| formula | space group | case | method | remark | maximum local magnetic moment at a rigid opening of 0.8 Å [μB] | maximum local magnetic moment at a rigid opening of 1.05 Å [μB] | maximum local magnetic moment at a rigid opening of 1.4 Å [μB] | maximum local magnetic moment at a rigid opening of 1.9 Å [μB] | maximum local magnetic moment at a rigid opening of 2.6 Å [μB] | maximum local magnetic moment at a rigid opening of 3.6 Å [μB] |
|---|---|---|---|---|---|---|---|---|---|---|
| titanium | P6_3/mmc | mode I cleavage on (11-20), cut between atomic planes 1.47 Å apart | r²SCAN | in r2SCAN the structure is unstable, or nearly so, even before it's strained; r2SCAN probably overstates the clean faces' magnetism | 0.46 | 0.58 | 0.73 | 0.85 | 0.90 | 0.90 |